Computed values

crystal; case; theory; remark; shortest bond from adsorbate Ni to surface Si [Å]; shortest bond from adsorbate Ni to surface Ni [Å]; Ni-Cl bond length within the adsorbate [Å]
NiCl(ads) on (Ni,Si)-terminated NiSi(111) with Cl preadsorbed at 6.9 nm⁻²; slab cell with a surface area of 1.16 nm²; rev-vdW-DF2; the layer rearranges into a higher form than its reference, and a lower one may exist; 2.22; 2.75; 2.09